{"formula": "Tb2CTe", "sg": "P63/mmc", "xc": "DFT (r2SCAN)", "enthalpy of formation [eV atom⁻¹]": -1.09}
{"formula": "barium hafnium oxide Ba3Hf2O7", "sg": "I4/mmm", "xc": "DFT (r2SCAN)", "enthalpy of formation [eV atom⁻¹]": -3.52}
{"formula": "potassium neodymium zinc telluride KNdZnTe3", "sg": "Cmcm", "xc": "r2SCAN+rVV10", "enthalpy of formation [eV atom⁻¹]": -1.27}
{"formula": "SrDy2O4", "sg": "Fd-3m", "xc": "DFT (r2SCAN)", "enthalpy of formation [eV atom⁻¹]": -3.62}
{"formula": "scandium germanide Sc5Ge4", "sg": "Pnma", "xc": "DFT (PBEsol)", "enthalpy of formation [eV atom⁻¹]": -0.91}
{"formula": "Pt2Sn intermetallic", "sg": "I4/mmm", "xc": "DFT (r2SCAN)", "enthalpy of formation [eV atom⁻¹]": -0.41}
{"formula": "Li8SrAl4 intermetallic", "sg": "I4/mmm", "xc": "DFT (r2SCAN)", "enthalpy of formation [eV atom⁻¹]": -0.14}
{"formula": "Zr2CBi", "sg": "P63/mmc", "xc": "DFT (r2SCAN)", "enthalpy of formation [eV atom⁻¹]": -0.76}
{"formula": "Ho6HgS4", "sg": "Cmcm", "xc": "r2SCAN+rVV10", "enthalpy of formation [eV atom⁻¹]": -1.83}
{"formula": "ordered RhSn0.5Si0.5", "sg": "Pmmn", "xc": "DFT (r2SCAN)", "enthalpy of formation [eV atom⁻¹]": -0.70}
{"formula": "ordered ZnSe0.25S0.75", "sg": "Pmn21", "xc": "HSEsol", "enthalpy of formation [eV atom⁻¹]": -0.94}
{"formula": "hafnium oxide Hf3O", "sg": "R-3c", "xc": "DFT (r2SCAN)", "enthalpy of formation [eV atom⁻¹]": -1.49}
{"formula": "scandium aluminum boride ScAlB3", "sg": "R-3m", "xc": "DFT (r2SCAN)", "enthalpy of formation [eV atom⁻¹]": -0.56}
{"formula": "Cd2B2O5", "sg": "P-1", "xc": "hybrid DFT (HSE06)", "enthalpy of formation [eV atom⁻¹]": -1.94}
{"formula": "barium platinum silicide BaPt3Si", "sg": "P4mm", "xc": "DFT (r2SCAN)", "enthalpy of formation [eV atom⁻¹]": -0.90}
{"formula": "magnesium zinc manganese oxide Mg30ZnMnO32", "sg": "P4/mmm", "xc": "r2SCAN+U", "enthalpy of formation [eV atom⁻¹]": -2.96}